DFT results

compound, space group, system, method, mean distance to the nearest neighbour [Å], distance between the film's outermost nuclei [Å], shortest distance between two atoms [Å]
RuCo3Cu (11-20), R3m, thickness t = 3.8 Å, PBEsol, 2.334, 2.432, 2.190